Computed values

Crystal	Symmetry	Theory	Remark	Density of states within about 0.2 eV of the Fermi level [states/eV per atom]
Ag	Im-3m	LDA	doubtful	0.290